Calculated properties

Hf2SnSrO6 (Pmm2, orthorhombic)
functional: WC
mh* (harmonic average over directions): 0.719 m_0